Al3GaO4 in P1, +2.4% uniaxial strain along [001] | DFT-r2SCAN | unit-cell edge length a 4.975 angstrom | unit cell dimension b 4.982 angstrom | length of lattice vector c 5.786 angstrom | crystal density 2.989 g/cc | average nearest-neighbor distance 1.810 angstrom | smallest first-neighbour distance of gallium 1.943 angstrom
Al5As2P2Sb in No. 160, pressure: 6 GPa | DFT-r2SCAN | unit-cell edge length a 3.931 angstrom | length of lattice vector c 48.35 angstrom | crystal density 3.606 g/cc | average nearest-neighbor distance 2.377 angstrom | smallest first-neighbour distance of arsenic 2.403 angstrom | maximum distance from As to its first-shell neighbors 2.407 angstrom